Simulation summary

crystal  symmetry  functional  bulk modulus [GPa]
cubic Sc2Zr2O7  Fd-3m  GGA-PBEsol  175
orthorhombic CSi5  Imm2  GGA-PBEsol  116
trigonal NbW5  P-3m1  SevenNet-l3i5 (machine-learned potential)  295
YTiMoIr2  I-4m2  GGA-PBEsol  181
orthorhombic MgZn4SeTe4  Imm2  MACE-MPA-0 (machine-learned potential)  45
tetragonal Au4CuSi  P4/mmm  GGA-PBEsol  135
InGaSe3  P21/m  rVV10  27
tetragonal Ti4WRu  P4/mmm  MACE-MPA-0 (machine-learned potential)  147